DFT results

Calculations on a pair of substitutional Al and S atoms on the Cu sublattice of Cu (copper) [Fm-3m] (108-site supercell, 5.13 Å apart, on lattice sites 5.05 Å apart, sharing 1 host neighbour) with r2SCAN (remark: this method missed its lab check on indium's pairs in Cu and Ag) yield a binding energy (positive if they attract) of 0.014 eV.